First-principles data

At the r2SCAN level, Fr₂Cs₂Se [No. 166] shows an Allen-Dynes logarithmic average frequency ωln calculated with the r2SCAN functional of 2.1 meV and a product λ⟨ω²⟩ of EPC constant and mean square phonon frequency of 4 meV².

According to r2SCAN, Sc2Hf5N7 [I4/mmm] has an Allen-Dynes logarithmic average frequency ωln calculated with the r2SCAN functional of 25.6 meV, a r2SCAN London penetration depth λL in the clean limit of 35 nm, a coherence length ξ of the defect-free superconductor calculated with the r2SCAN functional of 108 nm, a relative spread of the superconducting gap Δk across the Fermi surface in r2SCAN of 85 % and a r2SCAN product λ⟨ω²⟩ of EPC constant and mean square phonon frequency of 1071 meV².

At the r2SCAN level, Na₂LiMgB₆C₆ [No. 149] shows an Allen-Dynes logarithmic average frequency ωln calculated with the r2SCAN functional of 62.5 meV, a r2SCAN London penetration depth λL in the clean limit of 86 nm, a coherence length ξ of the defect-free superconductor calculated with the r2SCAN functional of 9 nm, a relative spread of the superconducting gap Δk across the Fermi surface in r2SCAN of 116 % and a r2SCAN product λ⟨ω²⟩ of EPC constant and mean square phonon frequency of 5336 meV².

According to r2SCAN, Ti₂Pt₉Sn [No. 123] has an Allen-Dynes logarithmic average frequency ωln calculated with the r2SCAN functional of 10.9 meV and a r2SCAN product λ⟨ω²⟩ of EPC constant and mean square phonon frequency of 36 meV².

At the r2SCAN level, NiP₂ [No. 58] shows an Allen-Dynes logarithmic average frequency ωln calculated with the r2SCAN functional of 26.7 meV and a r2SCAN product λ⟨ω²⟩ of EPC constant and mean square phonon frequency of 146 meV².

According to r2SCAN, SrAlSn [No. 194] has an Allen-Dynes logarithmic average frequency ωln calculated with the r2SCAN functional of 11.1 meV and a r2SCAN product λ⟨ω²⟩ of EPC constant and mean square phonon frequency of 56 meV².

At the r2SCAN level, BeHfTe [No. 63] shows an Allen-Dynes logarithmic average frequency ωln calculated with the r2SCAN functional of 16.7 meV and a r2SCAN product λ⟨ω²⟩ of EPC constant and mean square phonon frequency of 220 meV².

At the r2SCAN level, Ba₄IrPt [No. 166] shows an Allen-Dynes logarithmic average frequency ωln calculated with the r2SCAN functional of 4.5 meV and a product λ⟨ω²⟩ of EPC constant and mean square phonon frequency of 8 meV².

At the r2SCAN level, HfNb₅Mo₆ [No. 123] shows an Allen-Dynes logarithmic average frequency ωln calculated with the r2SCAN functional of 15.8 meV, a r2SCAN London penetration depth λL in the clean limit of 45 nm, a coherence length ξ of the defect-free superconductor calculated with the r2SCAN functional of 105 nm, a relative spread of the superconducting gap Δk across the Fermi surface in r2SCAN of 80 % and a r2SCAN product λ⟨ω²⟩ of EPC constant and mean square phonon frequency of 238 meV².

At the r2SCAN level, CaNiCuP₂ [No. 119] shows an Allen-Dynes logarithmic average frequency ωln calculated with the r2SCAN functional of 20.5 meV and a r2SCAN product λ⟨ω²⟩ of EPC constant and mean square phonon frequency of 141 meV².

According to r2SCAN, Mo3Al2Ge4 [C222] has an Allen-Dynes logarithmic average frequency ωln calculated with the r2SCAN functional of 22.6 meV, a r2SCAN London penetration depth λL in the clean limit of 96 nm, a coherence length ξ of the defect-free superconductor calculated with the r2SCAN functional of 408 nm and a r2SCAN product λ⟨ω²⟩ of EPC constant and mean square phonon frequency of 260 meV².

At the r2SCAN level, ordered Zr₀.₅Ti₀.₅N [No. 166] shows an Allen-Dynes logarithmic average frequency ωln calculated with the r2SCAN functional of 29.8 meV, a r2SCAN London penetration depth λL in the clean limit of 36 nm, a coherence length ξ of the defect-free superconductor calculated with the r2SCAN functional of 45 nm, a relative spread of the superconducting gap Δk across the Fermi surface in r2SCAN of 37 % and a r2SCAN product λ⟨ω²⟩ of EPC constant and mean square phonon frequency of 1174 meV².

At the r2SCAN level, Zr₂Nb₂In [No. 139] shows an Allen-Dynes logarithmic average frequency ωln calculated with the r2SCAN functional of 13.5 meV, a r2SCAN London penetration depth λL in the clean limit of 60 nm, a coherence length ξ of the defect-free superconductor calculated with the r2SCAN functional of 63 nm, a relative spread of the superconducting gap Δk across the Fermi surface in r2SCAN of 63 % and a r2SCAN product λ⟨ω²⟩ of EPC constant and mean square phonon frequency of 200 meV².

According to r2SCAN, NdZn3Pb [I4mm] has an Allen-Dynes logarithmic average frequency ωln calculated with the r2SCAN functional of 8.1 meV, a r2SCAN London penetration depth λL in the clean limit of 57 nm, a coherence length ξ of the defect-free superconductor calculated with the r2SCAN functional of 6949 nm and a r2SCAN product λ⟨ω²⟩ of EPC constant and mean square phonon frequency of 50 meV².

At the r2SCAN level, Pd₃Bi₅Te [No. 156] shows an Allen-Dynes logarithmic average frequency ωln calculated with the r2SCAN functional of 8.3 meV, a r2SCAN London penetration depth λL in the clean limit of 44 nm, a coherence length ξ of the defect-free superconductor calculated with the r2SCAN functional of 2105 nm and a r2SCAN product λ⟨ω²⟩ of EPC constant and mean square phonon frequency of 43 meV².

According to r2SCAN, CrB-type TaB has an Allen-Dynes logarithmic average frequency ωln calculated with the r2SCAN functional of 29.4 meV and a r2SCAN product λ⟨ω²⟩ of EPC constant and mean square phonon frequency of 449 meV².

According to r2SCAN, ordered Ta₀.₅Nb₀.₅C [No. 166] has an Allen-Dynes logarithmic average frequency ωln calculated with the r2SCAN functional of 22.9 meV, a λL (clean limit) of 38 nm, a coherence length ξ of the defect-free superconductor calculated with the r2SCAN functional of 45 nm, a relative spread of the superconducting gap Δk across the Fermi surface in r2SCAN of 28 % and a r2SCAN product λ⟨ω²⟩ of EPC constant and mean square phonon frequency of 1257 meV².

According to r2SCAN, MgAl₂ [No. 227] has an Allen-Dynes logarithmic average frequency ωln calculated with the r2SCAN functional of 22.2 meV, a r2SCAN London penetration depth λL in the clean limit of 29 nm, a coherence length ξ of the defect-free superconductor calculated with the r2SCAN functional of 1856 nm and a r2SCAN product λ⟨ω²⟩ of EPC constant and mean square phonon frequency of 295 meV².

At the r2SCAN level, Ra₄Hg₂SnBi [No. 123] shows an Allen-Dynes logarithmic average frequency ωln calculated with the r2SCAN functional of 5.1 meV, a r2SCAN London penetration depth λL in the clean limit of 85 nm, a coherence length ξ of the defect-free superconductor calculated with the r2SCAN functional of 1732 nm and a r2SCAN product λ⟨ω²⟩ of EPC constant and mean square phonon frequency of 16 meV².

According to r2SCAN, Ti2NbWC4 [P2/m] has an Allen-Dynes logarithmic average frequency ωln calculated with the r2SCAN functional of 25.1 meV, a r2SCAN London penetration depth λL in the clean limit of 50 nm, a coherence length ξ of the defect-free superconductor calculated with the r2SCAN functional of 35 nm, a relative spread of the superconducting gap Δk across the Fermi surface in r2SCAN of 40 %, a r2SCAN product λ⟨ω²⟩ of EPC constant and mean square phonon frequency of 1449 meV² and a defect-free depairing current density jdp of 116 MA/cm².

According to r2SCAN, Ni₂ZrAl [No. 225] has an Allen-Dynes logarithmic average frequency ωln calculated with the r2SCAN functional of 8.7 meV, a r2SCAN London penetration depth λL in the clean limit of 62 nm, a coherence length ξ of the defect-free superconductor calculated with the r2SCAN functional of 37 nm, a relative spread of the superconducting gap Δk across the Fermi surface in r2SCAN of 43 % and a r2SCAN product λ⟨ω²⟩ of EPC constant and mean square phonon frequency of 159 meV².

At the r2SCAN level, ordered ScZr₀.₅Ti₀.₅N₂ [No. 166] shows an Allen-Dynes logarithmic average frequency ωln calculated with the r2SCAN functional of 38.1 meV, a r2SCAN London penetration depth λL in the clean limit of 43 nm, a coherence length ξ of the defect-free superconductor calculated with the r2SCAN functional of 193 nm, a relative spread of the superconducting gap Δk across the Fermi surface in r2SCAN of 40 % and a r2SCAN product λ⟨ω²⟩ of EPC constant and mean square phonon frequency of 1071 meV².

According to r2SCAN, Zr2Ta3C4O [R-3m] has an Allen-Dynes logarithmic average frequency ωln calculated with the r2SCAN functional of 22.3 meV, a r2SCAN London penetration depth λL in the clean limit of 46 nm, a coherence length ξ of the defect-free superconductor calculated with the r2SCAN functional of 29 nm, a relative spread of the superconducting gap Δk across the Fermi surface in r2SCAN of 33 % and a r2SCAN product λ⟨ω²⟩ of EPC constant and mean square phonon frequency of 1298 meV².

According to r2SCAN, Ge₂Mo₂N₅ [No. 194] has an Allen-Dynes logarithmic average frequency ωln calculated with the r2SCAN functional of 35.1 meV, a r2SCAN London penetration depth λL in the clean limit of 82 nm, a coherence length ξ of the defect-free superconductor calculated with the r2SCAN functional of 1423 nm and a r2SCAN product λ⟨ω²⟩ of EPC constant and mean square phonon frequency of 674 meV².